Calculated properties

[DFT (r2SCAN)] hexagonal niobium diboride, [11-20], [0001] shear strain component = +2.4% (remark: without LO-TO splitting): highest Γ-point phonon frequency = 797 cm-1
[DFT (r2SCAN)] Y6InBiO2 (yttrium indium bismuth oxide) (No. 225), [110] axis strained uniaxially by +1% (remark: without LO-TO splitting): highest Γ-point phonon frequency = 365 cm-1
[DFT (r2SCAN)] TaVIr2O8 (tantalum vanadium iridium oxide) (No. 71), +1% (001) biaxial strain, out-of-plane dimension fixed (remark: without LO-TO splitting): highest Γ-point phonon frequency = 805 cm-1
[PET-OMAD-S+D3(BJ) (machine-learned potential)] Hg4Be2TeSe5 (No. 8), biaxially strained by -3% in the (001) plane (remark: without LO-TO splitting): highest Γ-point phonon frequency = 548 cm-1